compound  functional  remark  segregation energy relative to the most stable site in bulk Mo (negative = favourable) [eV]
diffusive transport of chlorine along the Σ5[001](310) symmetric tilt GB in molybdenum (bcc)  r²SCAN  this method missed its lab check  -1.80